r²SCAN+rVV10 run on BaAs2S4 [Cc] finished: electron density-of-states effective mass = 1.7 m_0, N_c at 300 K = 5.6e+19 cm⁻³, energy difference between the first and second conduction bands = 0.13 eV, valence-band hole effective mass = 2.7 m_0, hole DOS effective mass = 2.7 m_0, valence band effective density of states N_v at 300 K = 1.1e+20 cm⁻³
r²SCAN+rVV10 run on C11H17NO4 [Cc] finished: electron density-of-states effective mass = 10 m_0, N_c at 300 K = 8.1e+20 cm⁻³, energy difference between the first and second conduction bands = 0.00 eV, valence-band hole effective mass = 7.4 m_0, hole DOS effective mass = 7.4 m_0, valence band effective density of states N_v at 300 K = 5e+20 cm⁻³
r²SCAN+U run on Sr3Fe2CmO8 [Amm2] finished: electron density-of-states effective mass = 0.83 m_0, N_c at 300 K = 1.9e+19 cm⁻³, energy of the next same-spin conduction band above the lowest conduction band = 1.58 eV, valence-band hole effective mass = 4.4 m_0, hole DOS effective mass = 5.7 m_0, valence band effective density of states N_v at 300 K = 3.4e+20 cm⁻³
r²SCAN+rVV10 run on Ba3CeCrS6 [R-3c] finished: electron density-of-states effective mass = 3.4 m_0, N_c at 300 K = 1.6e+20 cm⁻³, energy of the next same-spin conduction band above the lowest conduction band = 0.00 eV, E_CBM(opposite spin) − E_CBM = 0.06 eV, hole DOS effective mass = 15 m_0, valence band effective density of states N_v at 300 K = 1.5e+21 cm⁻³
r²SCAN run on Ag2CdSiS4 [Pmn21] finished: electron density-of-states effective mass = 0.22 m_0, N_c at 300 K = 2.7e+18 cm⁻³, energy difference between the first and second conduction bands = 1.09 eV, valence-band hole effective mass = 1.0 m_0, hole DOS effective mass = 1.2 m_0, valence band effective density of states N_v at 300 K = 3.3e+19 cm⁻³
r²SCAN run on K2NaNbO4 [I-4] finished: electron density-of-states effective mass = 0.69 m_0, N_c at 300 K = 1.4e+19 cm⁻³, energy difference between the first and second conduction bands = 1.40 eV, valence-band hole effective mass = 17 m_0, hole DOS effective mass = 29 m_0, valence band effective density of states N_v at 300 K = 4e+21 cm⁻³
r²SCAN+rVV10 run on FrK2TaTe4 [I-42m] finished: electron density-of-states effective mass = 0.89 m_0, N_c at 300 K = 2.1e+19 cm⁻³, energy difference between the first and second conduction bands = 0.01 eV, valence-band hole effective mass = 0.88 m_0, hole DOS effective mass = 0.81 m_0, valence band effective density of states N_v at 300 K = 1.8e+19 cm⁻³
r²SCAN+rVV10 run on C15H14N2OS [P-1] finished: electron density-of-states effective mass = 5.7 m_0, N_c at 300 K = 3.4e+20 cm⁻³, energy difference between the first and second conduction bands = 0.11 eV, valence-band hole effective mass = 30 m_0, hole DOS effective mass = 14 m_0, valence band effective density of states N_v at 300 K = 1.4e+21 cm⁻³
r²SCAN+U+rVV10 run on CdI2-type MnI2 finished: electron density-of-states effective mass = 4.0 m_0, N_c at 300 K = 2e+20 cm⁻³, energy of the next same-spin conduction band above the lowest conduction band = 0.49 eV, valence-band hole effective mass = 1.9 m_0, hole DOS effective mass = 4.5 m_0, valence band effective density of states N_v at 300 K = 2.4e+20 cm⁻³
r²SCAN+rVV10 run on C5H7NO5S [P21/c] finished: electron density-of-states effective mass = 12 m_0, N_c at 300 K = 1.1e+21 cm⁻³, energy difference between the first and second conduction bands = 0.00 eV, valence-band hole effective mass = 18 m_0, hole DOS effective mass = 11 m_0, valence band effective density of states N_v at 300 K = 9.1e+20 cm⁻³
r²SCAN run on Li4ZnTeO6 [C2] finished: electron density-of-states effective mass = 0.58 m_0, N_c at 300 K = 1.1e+19 cm⁻³, energy difference between the first and second conduction bands = 3.34 eV, valence-band hole effective mass = 2.9 m_0, hole DOS effective mass = 5.9 m_0, valence band effective density of states N_v at 300 K = 3.6e+20 cm⁻³
r²SCAN+rVV10 run on Na4UPu3Se8 [R-3m] finished: electron density-of-states effective mass = 7.7 m_0, N_c at 300 K = 5.3e+20 cm⁻³, energy of the next same-spin conduction band above the lowest conduction band = 0.00 eV, E_CBM(opposite spin) − E_CBM = 0.96 eV, valence-band hole effective mass = 6.1 m_0, hole DOS effective mass = 5.4 m_0